Computed values

Crystal  Space group  Case  Method  Remark  Result
orthorhombic Na2TlPO4  Imm2, No. 44  -  mTASK  -  electron band mass 0.80 m₀
tetragonal Hf3Fe2Ni  P4/mmm, No. 123  uniaxially strained by +2% along [100]  DFT (r2SCAN)  -  average volume per atom 15.6 Å3/atom
tetragonal Lu2GeMoO8  I-4, No. 82  -  DFT (r2SCAN)  -  electron band mass 3.04 m₀
cubic LiAg3TiSe4  P-43m, No. 215  -  DFT (r2SCAN)  -  calculated minimum direct energy gap 1.788 eV
rhombohedral Cd5SSe2Te2  R3m, No. 160  -  HSE12s  -  average volume per atom 24.4 Å3/atom
orthorhombic Be2PN3  Cmc21, No. 36  under uniaxial strain of +1.5% in the [001] direction, other dimensions fixed  HSE06+BSE  -  real part of the complex refractive index at 589 nm with excitonic effects 2.188
TaRh2Al  Fm-3m  -  MACE-MPA-0 (machine-learned potential)  doubtful: the cell is unstable against strain in DFT  C11 165.5 GPa; C12 253.7 GPa; C44 64.60 GPa
tetragonal TaAu  P4/mmm, No. 123  -  DFT (r2SCAN)  -  intrinsic resistivity at 300 K 12.4 micro-ohm cm
cubic CaLaAuCu  F-43m, No. 216  -  DFT (r2SCAN)  -  calculated density 7.522 g/cm³; average distance from each atom to its closest neighbor 3.158 angstrom; length of lattice vector a 7.294 angstrom; average distance from the Au site to its 8 nearest neighbors 3.158 angstrom
tetragonal TiRhCu  I4mm, No. 107  -  r²SCAN+rVV10  -  enthalpy of formation -0.52 eV atom⁻¹
monoclinic Al3GaSe2S2  Pm, No. 6  -  r²SCAN+D3(BJ)  -  enthalpy of formation -0.89 eV atom⁻¹
orthorhombic Pd3Zn  Pmmm, No. 47  with the lattice vectors of Rh3Zn  rev-vdW-DF2  -  average electron speed at the Fermi level 3.414 10⁵ m/s